Simulation summary

Compound, Symmetry, System, Functional, Remark, Result
rhombohedral Li2MgC2O6, R-3, -, PBE, -, density ρ 2.471 g/cm3; average nearest-neighbor distance 1.492 Å; lattice constant a 4.761 Å; unit cell dimension c 16.25 Å
trigonal HfTaTe4, P-3m1, "neutral V_Ta, supercell size: 24 atoms, reference: pure elements", LDA, doubtful: it includes the strain energy of another functional's geometry, energy of formation 1.54 eV